## NH2 adsorbed on Ru(0001) precovered with 3.1 Me-amd per nm², 1.59 nm² cell, Me-amd: N,N'-dimethylacetamidinate
rev-vdW-DF2 results
remark: this method missed its lab check on clean surfaces; the clean surface's cell may differ in width
adsorption energy relative to that on the clean surface (positive = destabilized): 0.33 eV